Calculated properties

When a C atom (in C12H30HfN3; bonded to 2 H, N and C; one of 6 alike) of reacted Hf(NEt2)4 (split into C12H30HfN3 (on O) and C4H10N (on Mo)) on O-covered Mo(110) (0.50 ML, threefold sites, 2×1) (coverage 0.55 per nm²) is calculated with r2SCAN+rVV10 (remark: other products may be lower), the shortest C–H bond length is 1.09 Å, the longest C–H bond length is 1.10 Å, the r(C-N) is 1.46 Å, the length of the C–C bond is 1.53 Å and the height along the surface normal, measured from the adsorbate-free slab's topmost heavy atom is 3.3 Å. When a C atom (bonded to 2 H and C, and to Hf of the surface) of intact adsorbed C2H4 on surface-fluorinated monoclinic HfO2(001) bearing 7.6 bridging fluorine atoms per square nanometer (coverage 0.95 per nm²) is calculated with r2SCAN+rVV10 (remark: one of several forms of this termination; the surface is metastable, as it has a lower form), the shortest C–H bond length is 1.08 Å, the longest C–H bond length is 1.09 Å, the length of the C–C bond is 1.33 Å, the C–Hf bond length to the surface is 2.90 Å and the height along the surface normal, measured from the adsorbate-free slab's topmost heavy atom is 1.4 Å. When a C atom (in C2H5; bonded to 3 H and C, and to Al of the surface) of reacted ZnEt2 (split into C2H5Zn (on F) and C2H5 (on Al)) on AlN(0001), with three F for every four top Al atoms (coverage 1.00 per nm²) is calculated with r2SCAN+rVV10 (remark: the slab has an unscreened polarization field; other products may be lower), the shortest C–H bond length is 1.09 Å, the longest C–H bond length is 1.11 Å, the length of the C–C bond is 1.54 Å, the C–Al bond length to the surface is 2.36 Å and the height along the surface normal, measured from the adsorbate-free slab's topmost heavy atom is 0.4 Å. We ran r2SCAN+rVV10 on a C atom (in C2H5OSb; bonded to 2 H, O and C) of the adsorbed product of the step O-Sb(OEt)2* + H → O-Sb(OEt)* + EtOH (earlier: Sb(OEt)3 binds at O-H and loses OEt as EtOH) on α-cristobalite SiO2(101) surface with 4.9 single silanol groups per nm² (coverage 0.61 per nm²) (remark: the product may have lower forms) and found that its shortest C–H bond length is 1.09 Å, its longest C–H bond length is 1.10 Å, its r(C-O) is 1.43 Å, its length of the C–C bond is 1.51 Å and its height along the surface normal, measured from the adsorbate-free slab's topmost heavy atom is 1.6 Å. When a C atom (in CH3; bonded to 3 H, and to Si of the surface) of reacted Pt(MeCp)Me3 (split into C2H6Pt (on Ni and Si), C6H7 (on Ni and Si) and CH3 (on Si)) on bare (010) surface of NiSi (space group Pnma, b < a and b < c) (coverage 0.89 per nm²) is calculated with r2SCAN+rVV10 (remark: the thin slab distorts; the surface is metastable, as it has a lower form; other products may be lower), the shortest C–H bond length is 1.09 Å, the longest C–H bond length is 1.10 Å, the C–Si bond length to the surface is 1.90 Å and the height along the surface normal, measured from the adsorbate-free slab's topmost heavy atom is 2.0 Å. We ran r2SCAN+rVV10 on a C atom (bonded to 3 H and C; one of 3 alike) of intact adsorbed AlEt3 on bare cubic TaN(100), distorted (coverage 0.65 per nm²) (remark: the thin slab distorts; the surface is metastable, as it has a lower form) and found that its shortest C–H bond length is 1.09 Å, its longest C–H bond length is 1.10 Å, its length of the C–C bond is 1.53 Å and its height along the surface normal, measured from the adsorbate-free slab's topmost heavy atom is 2.5 Å. When a C atom (bonded to 3 H and N; one of 2 alike) of intact adsorbed 1,3-dimethylimidazol-2-ylidene on hydroxylated anatase TiO2(001) surface (4.7 terminal OH/nm²) (coverage 0.78 per nm²) is calculated with r2SCAN+rVV10 (remark: the real surface's full reconstruction is left out; at best metastable, as a reacted form is lower), the shortest C–H bond length is 1.08 Å, the longest C–H bond length is 1.09 Å, the r(C-N) is 1.46 Å and the height along the surface normal, measured from the adsorbate-free slab's topmost heavy atom is 1.3 Å.